When SrMg3Hf2Zr2Sb8 (space group C2/m, no. 12) is calculated with PBEsol, the mixing enthalpy with respect to P2/m Mg2HfZrSb4 and P2/m Sr2HfZrSb4 is 23.50 meV/atom.
We ran EV93 on MgHfBi (space group Fmmm, no. 69) and found that its DOS within ~0.4 eV of EF is 0.464 states/eV per atom.
We ran r2SCAN on Y3PtGa3Sn2(10-10) (space group P-62m, no. 189) (12.5 Å thick film) and found that its work function is 3.5 eV.
We ran HSE06 on the (001) surface of V4SbSe8 (space group F-43m) (15.3 Å film) (remark: doubtful: it includes the strain energy of another functional's geometry) and found that its surface formation energy is 0.0 J m⁻².